According to r2SCAN+rVV10, bcc Ta (110) grown on trigonal HfS2 (0001) (remark: this method failed a lab check: work of separation) has a work of separation of 2.00 J/m².
At the r2SCAN+rVV10 level, monoclinic CuAl (11-2) grown on tetragonal CdSnAs2 (110) (remark: this method failed a lab check: work of separation) shows a work of separation of 1.46 J/m².
According to r2SCAN+rVV10, rhombohedral BaTiO3 (11-20) grown on monoclinic AlGa3N4 (010) [wurtzite (11-20)] has a work of separation of 1.64 J/m² and a shortest distance across of 1.76 Å.
According to r2SCAN+rVV10, cubic TiN (100) grown on rhombohedral Al4C3 (0001) (remark: this method failed a lab check: work of separation) has a work of separation of 1.34 J/m².
According to r2SCAN+rVV10, TaN (10-11) [P-62m] grown on trigonal BaSb2O6 (10-12) (remark: this method failed a lab check: work of separation) has a work of separation of 2.86 J/m².
At the r2SCAN+rVV10 level, Fm-3m ThN(100) on Ibam SiSe2(010) (remark: this method failed a lab check: work of separation) shows a work of separation of 1.08 J/m².
At the r2SCAN+rVV10 level, tetragonal Sn (100) grown on CsCl-type ThTe (110) shows a work of separation of 1.57 J/m², a shortest distance across of 3.17 Å and a contact potential of 1.49 eV.
At the r2SCAN+rVV10 level, orthorhombic YSi (010) grown on orthorhombic BaNb2O6 (001) (remark: this method failed a lab check: work of separation) shows a work of separation of 2.20 J/m².
At the r2SCAN+rVV10 level, tetragonal Bi2O2Se (101) grown on hexagonal CuScO2 (10-10) shows a work of separation of 0.46 J/m², a shortest distance across of 2.24 Å and an interface dipole of -0.40 eV.
According to r2SCAN+rVV10, Nb(110) on CoSi(110) (FeSi structure) (remark: this method failed its lab check) has a work of separation of 3.98 J/m², a work of adhesion (at most twice the metal's surface energy) of 3.98 J/m² and a contact angle of 53 degrees.
According to r2SCAN+rVV10, Pm-3m LaCd(110) on I4/mcm Fe2B(211) has a work of separation of 2.92 J/m², a shortest distance across of 2.55 Å and a contact potential of -1.54 eV.
At the r2SCAN+rVV10 level, cubic TiN (100) grown on cubic Ge (100) (remark: this method failed a lab check: work of separation) shows a work of separation of 1.15 J/m².
According to r2SCAN+rVV10, tetragonal Pb2ZrTiO6 (110) [perovskite (100)] grown on hexagonal CuScO2 (11-20) has a work of separation of 1.91 J/m², a shortest distance across of 2.22 Å and an interface dipole of 0.15 eV.
According to r2SCAN+rVV10, Fm-3m TiC(100) on P-3m1 MgCl2(0001) (remark: this method failed a lab check: work of separation) has a work of separation of 0.30 J/m².
At the r2SCAN+rVV10 level, the ruthenium diboride-type RuB2 (110)–Ir (111) interface shows a work of separation of 4.33 J/m², a work of adhesion (at most twice the metal's surface energy) of 4.33 J/m² and a spacing of 1.78 Å.
At the r2SCAN+rVV10 level, orthorhombic SrZrO3 (001) grown on cubic ZnSe (110) shows a work of separation of 1.05 J/m², a shortest distance across of 1.95 Å and an interface dipole of -1.16 eV.